First-principles data

When Ni3Ga2Sn2 [Cm] (+2% uniaxial strain along [100], other dimensions held) is calculated with r2SCAN+rVV10, the N(E) within ~0.2 eV of E_F is 0.458 states/eV per atom.

When CoNiO3 [No. 148] (-4.5% biaxial strain parallel to (0001), zero out-of-plane strain) is calculated with DFT (PBEsol), the ⟨d_NN⟩ is 1.810 angstrom, the minimum distance from O to its nearest neighbors is 1.802 angstrom and the largest O–ligand distance in the first coordination shell is 1.929 angstrom.